trigonal In2Sc4CN (P-3m1) was studied in HSE, where its theoretical band gap equals 0.0 eV. Within GGA-PBEsol, hexagonal Pd2Ge (P-62m) (+3.6% shear strain between [0001] and [11-20]) is found to have a theoretical band gap of 0.0 eV.